Calculated properties

## ZnI₂* → ZnI* + I* on Mo(110)
optB88-vdW//rev-vdW-DF2 results
remark: the same calculation in rev-vdW-DF2 missed its lab check; a bond is so stretched that an adsorbate may be little more than its pieces; the barrier may be far too high, as the path may not begin at the reactant's lowest pose; the path may not begin at the reactant's pose; no saddle, as the path falls straight to the products
activation energy along the proposed path, from the adsorbed reactant: 0.70 eV